{"formula": "RhSb2Ti5 (101) surface", "sg": "I4/mcm", "case": "11.5 Å film", "xc": "vdW-DF3-opt2", "N(E) within ~0.2 eV of EF [states/eV per atom]": 1.297}
{"formula": "MnNSiY", "case": "(100) slab, about 7 Å thick (on the ordered crystal's own axes), with Ni for the outermost Mn", "xc": "DFT (PBEsol)", "N(E) within ~0.2 eV of EF [states/eV per atom]": 0.381, "spin polarisation near the Fermi level [%]": 15.78, "largest atomic spin magnetic moment [Bohr magnetons]": 1.425}
{"formula": "C2MoSi (11-20) surface", "sg": "R3m", "case": "9.3 Å film", "xc": "DFT-LDA", "N(E) within ~0.2 eV of EF [states/eV per atom]": 0.460}
{"formula": "BiMg5Rh6 (010) surface", "sg": "Cmmm", "case": "6.6 Å film", "xc": "r2SCAN meta-GGA", "N(E) within ~0.2 eV of EF [states/eV per atom]": 0.620}
{"formula": "Ga4LaTi2 (100) surface", "sg": "I4/mmm", "case": "10.3 Å film", "xc": "HSE06 hybrid DFT", "N(E) within ~0.2 eV of EF [states/eV per atom]": 0.757}
{"formula": "CoSb2Sm (100) surface", "sg": "P4/nmm", "case": "4.3 Å film", "xc": "DFT (PBEsol)", "N(E) within ~0.2 eV of EF [states/eV per atom]": 2.857, "spin polarisation near the Fermi level [%]": 82.66, "largest atomic spin magnetic moment [Bohr magnetons]": 5.486}
{"formula": "Sr2AgAl", "sg": "P21/m", "case": "(010) surface, 7.0 Å film", "xc": "HSE12s", "N(E) within ~0.2 eV of EF [states/eV per atom]": 0.575}
{"formula": "Ni2Si", "case": "(100) film, about 8 Å thick, with Co for the outermost Ni", "xc": "r2SCAN meta-GGA", "N(E) within ~0.2 eV of EF [states/eV per atom]": 0.321, "spin polarisation near the Fermi level [%]": 20.91, "largest atomic spin magnetic moment [Bohr magnetons]": 1.574}
{"formula": "CCr2N3Ti2 (11-20) surface", "sg": "R-3m", "case": "5.9 Å film", "xc": "TASK", "N(E) within ~0.2 eV of EF [states/eV per atom]": 0.329, "spin polarisation near the Fermi level [%]": 21.17, "largest atomic spin magnetic moment [Bohr magnetons]": 2.726}
{"formula": "Ag8Sb (110) surface", "sg": "I4/mmm", "case": "12.3 Å film", "xc": "optPBE-vdW", "N(E) within ~0.2 eV of EF [states/eV per atom]": 0.345}
{"formula": "Ni2PdSc3 (110) surface", "sg": "P4/mmm", "case": "6.7 Å film", "xc": "r2SCAN+rVV10", "N(E) within ~0.2 eV of EF [states/eV per atom]": 0.686}
{"formula": "Mn4Co3Ni", "sg": "I4/mmm", "xc": "r2SCAN+rVV10", "N(E) within ~0.2 eV of EF [states/eV per atom]": 0.697, "spin polarisation near the Fermi level [%]": 85.15, "largest atomic spin magnetic moment [Bohr magnetons]": 3.279}
{"formula": "Mo8Ti (100) surface", "sg": "I4/mmm", "case": "9.4 Å film", "xc": "DFT (PBEsol)", "N(E) within ~0.2 eV of EF [states/eV per atom]": 0.865}
{"formula": "V3SiC", "sg": "Cmcm", "case": "(110) surface, 11.5 Å film", "xc": "HISS", "N(E) within ~0.2 eV of EF [states/eV per atom]": 0.404}
{"formula": "CoSn", "case": "(10-10) slab, about 10 Å thick", "xc": "DFT (PBEsol)", "N(E) within ~0.2 eV of EF [states/eV per atom]": 1.119}
{"formula": "Sc4PtNi3", "sg": "R-3m", "xc": "r2SCAN+rVV10", "N(E) within ~0.2 eV of EF [states/eV per atom]": 0.638}